DFT results

We ran B2GP-PLYP-D3(BJ)//ωB97X-D3(BJ) on the gas-phase dissociation BN → N + B (parent molecule: boron mononitride) (remark: not checked against measurements) and found that its bond dissociation energy at 0 K is 4.48 eV.